Task: estimate the DFT-PBEsol result for Ag2SnSTe2 (P3m1).
Answer: lowest optical phonon at the zone centre (negative if imaginary) 26.78 cm⁻¹

Task: estimate the PET-MAD-S 1.6 (machine-learned potential) result for Mg4SSe2Te (I-42m).
Answer: lowest optical phonon at the zone centre (negative if imaginary) 77.27 cm⁻¹

Q: What does DFT-PBEsol give for ScYAsSb (R3m)?
A: The lowest optical phonon at the zone centre (negative if imaginary) is 133.9 cm⁻¹.

Q: What does DFT (r2SCAN) give for a freestanding sheet of Ge2SeTe (remark: doubtful: it relaxed to a cell whose proportions differ from the given one's by over 8%)?
A: The lowest optical phonon at the zone centre (negative if imaginary) is 68.32 cm⁻¹.

Q: What does SevenNet-l3i5 (machine-learned potential) give for Ca2LuRuO6 (P4/mmm)?
A: The lowest optical phonon at the zone centre (negative if imaginary) is -216.1 cm⁻¹.

Q: What does MACE-MPA-0 (machine-learned potential) give for KTi2PbO6 (C2/c)?
A: The lowest optical phonon at the zone centre (negative if imaginary) is -151.9 cm⁻¹.

Q: What does MACE-MPA-0 (machine-learned potential) give for FeNi4Zn2Sn (P4/mmm) (remark: not the ground state; doubtful: it relaxed to a cell whose proportions differ from the given one's by over 8%)?
A: The lowest optical phonon at the zone centre (negative if imaginary) is 111.4 cm⁻¹.

Q: What does GAM give for GdOH (R-3m)?
A: The lowest optical phonon at the zone centre (negative if imaginary) is 87.84 cm⁻¹.

Task: estimate the PET-OMat-S (machine-learned potential) result for TaGeAs (P4/nmm).
Answer: lowest optical phonon at the zone centre (negative if imaginary) 96.24 cm⁻¹

Task: estimate the DFT (r2SCAN) result for FeCo2Ni9 (P4/mmm).
Answer: lowest optical phonon at the zone centre (negative if imaginary) 111.3 cm⁻¹

Q: What does MACE-MPA-0+D3(BJ) (machine-learned potential) give for VHf2Pt2S10 (P-3m1)?
A: The lowest optical phonon at the zone centre (negative if imaginary) is -94.54 cm⁻¹.

Q: What does SevenNet-0 (machine-learned potential) give for Pu4YCo3 (I4/mcm) (remark: doubtful: it relaxed to a cell whose proportions differ from the given one's by over 8%)?
A: The lowest optical phonon at the zone centre (negative if imaginary) is -115.2 cm⁻¹.

Task: estimate the PET-MAD-S 1.6 (machine-learned potential) result for HgZn5Se2Te4 (P3m1).
Answer: lowest optical phonon at the zone centre (negative if imaginary) 22.14 cm⁻¹

Task: estimate the SevenNet-0 (machine-learned potential) result for NiCu15 (P-6m2).
Answer: lowest optical phonon at the zone centre (negative if imaginary) 73.50 cm⁻¹

Task: estimate the EAM (force field) result for Fe3CoNi4 (C2/m).
Answer: lowest optical phonon at the zone centre (negative if imaginary) 118.9 cm⁻¹

Q: What does MACE-MPA-0 (machine-learned potential) give for Cd5SeTe4 (I-4m2)?
A: The lowest optical phonon at the zone centre (negative if imaginary) is 28.43 cm⁻¹.

When unstrained TiO2 (anatase, I41/amd) is measured, the electronic permittivity is 6.25 (at 600 nm), the refractive index is 2.54 (at 589 nm, mean of principal indices) and the size of the birefringence is 0.073 (at 589 nm).
Task: estimate the DFT-PBEsol result for anatase (TiO2) ((001) biaxial strain, ε = -2%).
Answer: lowest optical phonon at the zone centre (negative if imaginary) 144.3 cm⁻¹, mean electronic relative permittivity 6.622, long-wavelength refractive index (mean over directions) 2.573 and birefringence (extraordinary less ordinary index) -0.128

Q: What does SevenNet-l3i5 (machine-learned potential) give for Y2IrZn (P4/mmm)?
A: The lowest optical phonon at the zone centre (negative if imaginary) is 84.05 cm⁻¹.

Task: estimate the PET-OMat-S (machine-learned potential) result for CrAs2 (P63/mmc).
Answer: lowest optical phonon at the zone centre (negative if imaginary) 52.70 cm⁻¹

Q: What does DFT-PBEsol give for Si24H56BiI9N4 (P-1)?
A: The lowest optical phonon at the zone centre (negative if imaginary) is 12.11 cm⁻¹.

Task: estimate the SevenNet-l3i5 (machine-learned potential) result for Hf2Co2Zn (Immm).
Answer: lowest optical phonon at the zone centre (negative if imaginary) 90.79 cm⁻¹

Q: What does SevenNet-l3i5 (machine-learned potential) give for NiPb4 (P3_121)?
A: The lowest optical phonon at the zone centre (negative if imaginary) is 22.21 cm⁻¹.

Task: estimate the SevenNet-l3i5 (machine-learned potential) result for FeCo4Pt6Cu (Pmm2).
Answer: lowest optical phonon at the zone centre (negative if imaginary) -27.48 cm⁻¹

Q: What does HSE06+D3(BJ) give for beta-tetrathiafulvalene (C6H4S4) (under 0.5 GPa)?
A: The lowest optical phonon at the zone centre (negative if imaginary) is 26.13 cm⁻¹.

Q: What does DFT (LDA) give for MgZrCoIn (F-43m)?
A: The lowest optical phonon at the zone centre (negative if imaginary) is 157.0 cm⁻¹.

Task: estimate the r2SCAN+rVV10 result for C5FeS5 (C2/c) (at 6 GPa).
Answer: lowest optical phonon at the zone centre (negative if imaginary) 32.02 cm⁻¹

Q: What does MACE-MPA-0 (machine-learned potential) give for Mg2GeSiO6 (Cc)?
A: The lowest optical phonon at the zone centre (negative if imaginary) is 129.9 cm⁻¹.

Task: estimate the MACE-MPA-0 (machine-learned potential) result for YRu2GeP (I4mm).
Answer: lowest optical phonon at the zone centre (negative if imaginary) 95.39 cm⁻¹

Q: What does MACE-MPA-0 (machine-learned potential) give for FeS2 (Pnnm) (on the lattice of FeSe2)?
A: The lowest optical phonon at the zone centre (negative if imaginary) is 132.4 cm⁻¹.

Q: What does PET-OMat-S (machine-learned potential) give for Ti2W3Sn (Cmmm)?
A: The lowest optical phonon at the zone centre (negative if imaginary) is -59.83 cm⁻¹.

Q: What does PET-MAD-S 1.6 (machine-learned potential) give for Hf3Sn (Cmcm)?
A: The lowest optical phonon at the zone centre (negative if imaginary) is 53.94 cm⁻¹.

Q: What does PET-OMat-S (machine-learned potential) give for TiWNi2Al4 (Pmm2)?
A: The lowest optical phonon at the zone centre (negative if imaginary) is 40.14 cm⁻¹.